Calculated properties

Q: What does PBE0-D3(BJ)/SMD//B3LYP-D4 with no outer waters give for the aqueous conversion of [Cu(C2H4NO2)3]⁻ (distorted square pyramidal, doublet, ligand bound by 3 amine N and 2 carboxyl O) to [Cu(C2H4NO2)3(H2O)]⁻ (square pyramidal, doublet, ligand bound by 3 amine N and 1 carboxyl O) (balanced by liquid water; ligand, in any protonation state: glycinate) (remark: not checked against measurements)?
A: The ΔG⦵ at 25 °C is 17.3 kJ mol⁻¹.

Q: What does LC-ωPBE-D3(BJ)/SMD//B3LYP-D4 with no outer waters give for the aqueous conversion of [WO(C4H4O6)(OH)(H2O)] (distorted square pyramidal, doublet, ligand bound by 1 alcohol O and 1 carboxyl O, protonated at alcohol O and carboxyl O) to [W(C4H4O6)(OH)3(H2O)] (octahedral, doublet, ligand bound by 1 alcohol O and 1 carboxyl O, protonated at alcohol O and carboxyl O) (balanced by liquid water; ligand, in any protonation state: L-tartrate) (remark: not checked against measurements)?
A: The ΔG⦵ at 25 °C is 19.8 kJ mol⁻¹.

Q: What does r2SCAN-D4/SMD//B3LYP-D4 with no outer waters give for the aqueous conversion of [Cu(C6H5N3)2(H2O)4]²⁺ (octahedral, doublet, ligand bound by 2 ring N, protonated at ring N ×2) to [Cu(C6H5N3)2(H2O)3]²⁺ (square pyramidal, doublet, ligand bound by 2 ring N, protonated at ring N ×2) (balanced by liquid water; ligand, in any protonation state: benzotriazole) (remark: not checked against measurements)?
A: The ΔG⦵ at 25 °C is 1.5 kJ mol⁻¹.

Q: What does ωB97M-V/SMD//B3LYP-D4 with no outer waters give for the aqueous conversion of [Co(C6H4O7)(H2O)3]⁻ (octahedral, singlet, ligand bound by 1 alcohol O and 2 carboxyl O) to [Co(C6H5O7)(OH)(H2O)2]⁻ (octahedral, quintet, ligand bound by 1 alcohol O and 2 carboxyl O, protonated at carboxyl O) (balanced by liquid water; ligand, in any protonation state: citrate) (remark: not checked against measurements)?
A: The ΔG⦵ at 25 °C is 36.0 kJ mol⁻¹.

Task: estimate the ωB97M-V/SMD//B3LYP-D4 with no outer waters result for the aqueous conversion of [Mn(H2PO4)2(H2O)4] (octahedral, sextet, ligand bound by 2 phosphoryl O, protonated at phosphoryl O ×4) to [Mn(H2PO4)2(H2O)3] (trigonal bipyramidal, sextet, ligand bound by 2 phosphoryl O, protonated at phosphoryl O ×4) (balanced by liquid water; ligand, in any protonation state: phosphate) (remark: not checked against measurements).
Answer: ΔG⦵ at 25 °C 17.0 kJ mol⁻¹

Q: What does r2SCAN-D4/SMD//B3LYP-D4 with no outer waters give for the aqueous conversion of [Cu(C4H2O4)(H2O)2]⁻ (T-shaped, singlet, ligand bound by 1 carboxyl O) to [Cu(C4H2O4)(H2O)]⁻ (T-shaped, singlet, ligand bound by 2 carboxyl O) (balanced by liquid water; ligand, in any protonation state: maleate) (remark: not checked against measurements)?
A: The ΔG⦵ at 25 °C is -3.0 kJ mol⁻¹.

Task: estimate the PBE0-D3(BJ)/SMD//B3LYP-D4 with no outer waters result for the aqueous conversion of [Ba(NH3)(H2O)8]²⁺ (capped square antiprismatic, singlet) to [Ba(NH3)(H2O)7]²⁺ (dodecahedral, singlet) (stoichiometry completed with H₂O(l)) (remark: not checked against measurements).
Answer: ΔG⦵ at 25 °C -7.7 kJ mol⁻¹

Task: estimate the ωB97M-V/SMD//B3LYP-D4 with 12 explicit outer waters and a learned potential's vibrations result for the aqueous conversion of [WO3(H3SiO4)]⁻ (tetrahedral, singlet, ligand bound by 1 O, protonated at O ×3) to [WO2(H3SiO4)(OH)2]⁻ (square pyramidal, singlet, ligand bound by 1 O, protonated at O ×3) (balanced by liquid water; ligand, in any protonation state: silicate) (remark: not checked against measurements; unsure by about 10 kJ/mol).
Answer: ΔG⦵ at 25 °C 21.0 kJ mol⁻¹

Task: estimate the ωB97M-V/SMD//B3LYP-D4 with no outer waters result for the aqueous conversion of [Ce(C6H6O7)(H2O)6]⁺ (capped square antiprismatic, doublet, ligand bound by 1 alcohol OH and 2 carboxyl O, protonated at carboxyl O and coordinated alcohol O) to [Ce(C6H6O7)(H2O)5]⁺ (square antiprismatic, doublet, ligand bound by 1 alcohol OH and 2 carboxyl O, protonated at carboxyl O and coordinated alcohol O) (balanced by liquid water; ligand, in any protonation state: citrate) (remark: not checked against measurements).
Answer: ΔG⦵ at 25 °C 14.2 kJ mol⁻¹

Task: estimate the LC-ωPBE-D3(BJ)/SMD//B3LYP-D4 with no outer waters result for the aqueous conversion of [GaF3(OH)(H2O)]⁻ (trigonal bipyramidal, singlet) to [GaF3(OH)(H2O)2]⁻ (octahedral, singlet) (stoichiometry completed with H₂O(l)) (remark: not checked against measurements).
Answer: ΔG⦵ at 25 °C 29.3 kJ mol⁻¹

Task: estimate the PBE0-D3(BJ)/SMD//B3LYP-D4 with no outer waters result for the aqueous conversion of [Pb(C2H3O2)2(H2O)] (roughly square pyramidal, singlet, ligand bound by 4 carboxyl O) to [Pb(C2H3O2)2(H2O)2] (pentagonal pyramidal, singlet, ligand bound by 4 carboxyl O) (balanced by liquid water; ligand, in any protonation state: acetate) (remark: not checked against measurements).
Answer: ΔG⦵ at 25 °C 14.0 kJ mol⁻¹

Task: estimate the ωB97M-V/SMD//B3LYP-D4 with no outer waters result for the aqueous conversion of [Co(C9H6NO)(H2O)4]⁺ (octahedral, quartet, ligand bound by 1 phenolic O and 1 ring N) to [Co(C9H6NO)(H2O)3]⁺ (trigonal bipyramidal, quartet, ligand bound by 1 phenolic O and 1 ring N) (balanced by liquid water; ligand, in any protonation state: 8-hydroxyquinolinate) (remark: not checked against measurements).
Answer: ΔG⦵ at 25 °C 13.6 kJ mol⁻¹

Q: What does ωB97M-V/SMD//B3LYP-D4 with 12 explicit outer waters and a learned potential's vibrations give for the aqueous conversion of [Bi(NO3)2(H2O)4]⁺ (dodecahedral, singlet, ligand bound by 4 O) to [Bi(NO3)2(H2O)6]⁺ (dodecahedral, singlet, ligand bound by 2 O) (balanced by liquid water; ligand, in any protonation state: nitrate) (remark: not checked against measurements; unsure by about 10 kJ/mol; a structure keeps a stray imaginary mode)?
A: The ΔG⦵ at 25 °C is 4.0 kJ mol⁻¹.

Task: estimate the LC-ωPBE-D3(BJ)/SMD//B3LYP-D4 with no outer waters result for the aqueous conversion of [Mo(C2H5O7P2)(OH)(H2O)3]⁻ (octahedral, quartet, ligand bound by 2 phosphoryl O, protonated at alcohol O and phosphoryl O) to [Mo(C2H4O7P2)(H2O)3]⁻ (octahedral, quartet, ligand bound by 1 alcohol O and 2 phosphoryl O, protonated at phosphoryl O) (balanced by liquid water; ligand, in any protonation state: 1-hydroxyethane-1,1-diphosphonate) (remark: not checked against measurements).
Answer: ΔG⦵ at 25 °C 6.0 kJ mol⁻¹

Task: estimate the r2SCAN-D4/SMD//B3LYP-D4 with no outer waters result for the aqueous conversion of [Ce(C6H4NO2)(H2O)7]²⁺ (capped square antiprismatic, doublet, ligand bound by 1 carboxyl O and 1 ring N) to [Ce(C6H4NO2)(H2O)5]²⁺ (pentagonal bipyramidal, doublet, ligand bound by 1 carboxyl O and 1 ring N) (balanced by liquid water; ligand, in any protonation state: picolinate) (remark: not checked against measurements; Ce's f orbital was held fixed, which can move it by several kJ/mol).
Answer: ΔG⦵ at 25 °C 9.3 kJ mol⁻¹

Q: What does LC-ωPBE-D3(BJ)/SMD//B3LYP-D4 with no outer waters give for the aqueous conversion of [Sn(C2H9N2)(OH)(H2O)3]²⁺ (roughly square pyramidal, singlet, ligand bound by 1 amine N, protonated at amine N) to [Sn(C2H9N2)(OH)(H2O)2]²⁺ (seesaw, singlet, ligand bound by 1 amine N, protonated at amine N) (balanced by liquid water; ligand, in any protonation state: ethylenediamine) (remark: not checked against measurements)?
A: The ΔG⦵ at 25 °C is -10.9 kJ mol⁻¹.

Q: What does ωB97M-V/SMD//B3LYP-D4 with no outer waters give for the aqueous conversion of [Ti(C2O4)2(H2O)3] (pentagonal bipyramidal, singlet, ligand bound by 4 carboxyl O) to [Ti(C2O4)2(H2O)2] (octahedral, singlet, ligand bound by 4 carboxyl O) (balanced by liquid water; ligand, in any protonation state: oxalate) (remark: not checked against measurements)?
A: The ΔG⦵ at 25 °C is -9.2 kJ mol⁻¹.

Task: estimate the ωB97M-V/SMD//B3LYP-D4 with no outer waters result for the aqueous conversion of [Sn(H2PO4)2(OH)2(H2O)2] (octahedral, singlet, ligand bound by 2 phosphoryl O, protonated at phosphoryl O ×4) to [Sn(H2PO4)(H3PO4)(OH)3(H2O)] (octahedral, singlet, ligand bound by 2 phosphoryl O, protonated at phosphoryl O ×5) (balanced by liquid water; ligand, in any protonation state: phosphate) (remark: not checked against measurements).
Answer: ΔG⦵ at 25 °C 7.0 kJ mol⁻¹

Q: What does ωB97M-V/SMD//B3LYP-D4 with 12 explicit outer waters and a learned potential's vibrations give for the aqueous conversion of [Zr(C2O4)(OH)(H2O)4]⁺ (pentagonal bipyramidal, singlet, ligand bound by 2 carboxyl O) to [Zr(C2O4)(OH)(H2O)5]⁺ (dodecahedral, singlet, ligand bound by 2 carboxyl O) (balanced by liquid water; ligand, in any protonation state: oxalate) (remark: not checked against measurements; unsure by about 10 kJ/mol)?
A: The ΔG⦵ at 25 °C is 7.0 kJ mol⁻¹.

Task: estimate the r2SCAN-D4/SMD//B3LYP-D4 with no outer waters result for the aqueous conversion of [WO2(C4H3O5)(OH)]²⁻ (distorted octahedral, singlet, ligand bound by 1 alcohol O and 2 carboxyl O) to [WO2(C4H3O5)(OH)(H2O)]²⁻ (octahedral, singlet, ligand bound by 1 alcohol O and 1 carboxyl O) (balanced by liquid water; ligand, in any protonation state: L-malate) (remark: not checked against measurements).
Answer: ΔG⦵ at 25 °C 16.2 kJ mol⁻¹

Q: What does PBE0-D3(BJ)/SMD//B3LYP-D4 with no outer waters give for the aqueous conversion of [Sn(C2O4)(OH)]⁻ (distorted trigonal pyramidal, singlet, ligand bound by 2 carboxyl O) to [Sn(C2O4)(OH)(H2O)]⁻ (seesaw, singlet, ligand bound by 2 carboxyl O) (balanced by liquid water; ligand, in any protonation state: oxalate) (remark: not checked against measurements)?
A: The ΔG⦵ at 25 °C is 9.1 kJ mol⁻¹.

Task: estimate the LC-ωPBE-D3(BJ)/SMD//B3LYP-D4 with no outer waters result for the aqueous conversion of [SiO(C6H5O)(OH)2]⁻ (tetrahedral, singlet, ligand bound by 1 phenolic O) to [Si(C6H5O)(OH)4]⁻ (trigonal bipyramidal, singlet, ligand bound by 1 phenolic O) (balanced by liquid water; ligand, in any protonation state: phenolate) (remark: not checked against measurements).
Answer: ΔG⦵ at 25 °C 3.1 kJ mol⁻¹

Task: estimate the ωB97M-V/SMD//B3LYP-D4 with no outer waters result for the aqueous conversion of [Co(C3H4N2)3(H2O)3]²⁺ (octahedral, quartet, ligand bound by 3 ring N, protonated at ring N ×3) to [Co(C3H4N2)3(H2O)2]²⁺ (trigonal bipyramidal, quartet, ligand bound by 3 ring N, protonated at ring N ×3) (balanced by liquid water; ligand, in any protonation state: imidazole) (remark: not checked against measurements).
Answer: ΔG⦵ at 25 °C 4.2 kJ mol⁻¹

Q: What does PBE0-D3(BJ)/SMD//B3LYP-D4 with no outer waters give for the aqueous conversion of [Hf(C7H5O2)(OH)3(H2O)2] (distorted pentagonal bipyramidal, singlet, ligand bound by 2 carboxyl O) to [Hf(C7H5O2)(OH)3(H2O)] (octahedral, singlet, ligand bound by 2 carboxyl O) (balanced by liquid water; ligand, in any protonation state: benzoate) (remark: not checked against measurements)?
A: The ΔG⦵ at 25 °C is -12.4 kJ mol⁻¹.